{"formula": "Cs2PbSeSO8", "sg": "#160", "xc": "PBEsol", "directional harmonic mean hole mass ⟨1/m_h*⟩⁻¹ [m_e]": 3.119, "highest zone-center phonon frequency of the computed cell [cm-1]": 1113}
{"formula": "RbNaZn2P2", "sg": "#164", "xc": "r2SCAN", "directional harmonic mean hole mass ⟨1/m_h*⟩⁻¹ [m_e]": 0.228}
{"formula": "KIrS2", "sg": "#156", "xc": "TASK", "directional harmonic mean hole mass ⟨1/m_h*⟩⁻¹ [m_e]": 1.071}
{"formula": "CsNa2P", "sg": "#166", "xc": "PBEsol", "remark": "doubtful: the gap is so narrow that the bands may be inverted", "directional harmonic mean hole mass ⟨1/m_h*⟩⁻¹ [m_e]": 0.242}